DFT results

Task: estimate the r2SCAN result for BaAlPb in P-6m2.
Answer: ρ$_{calc}$ 6.084 g cm⁻³, average nearest-neighbor distance 3.083 angstrom, cell length a 4.736 angstrom, lattice parameter c 5.219 angstrom and ⟨d⟩ from the Pb site to its 3 NNs 2.734 angstrom

Task: estimate the PBE result for Zn$_{6}$STe$_{5}$ in No. 8.
Answer: mean atomic volume 27.6 Å^3/atom

Task: estimate the r2SCAN result for Ba2LuSbO6 in Fm-3m.
Answer: ΔH$_{f}$ -2.96 eV atom⁻¹

Task: estimate the MACE-MPA-0+D3(BJ) (machine-learned potential) result for BaSrTi$_{2}$O$_{6}$ in No. 8.
Answer: mean atomic volume 12.6 Å^3/atom

Q: What does MACE-MPA-0 (machine-learned potential) give for CsLaSn$_{2}$O$_{6}$ in No. 121?
A: The ΔH$_{f}$ is -2.10 eV atom⁻¹.

Q: What does PET-OMat-S (machine-learned potential) give for Mn$_{3}$CuAs$_{2}$ in No. 99?
A: The mean atomic volume is 13.9 Å^3/atom.

Q: What does rev-vdW-DF2 give for PAsO4 in Pnma (-2% biaxial strain in the (100) plane)?
A: The calculated band gap is 4.61 eV.

Task: estimate the PBEsol result for a sheet of MoSTe (remark: doubtful).
Answer: valence band maximum below the vacuum level 4.53 eV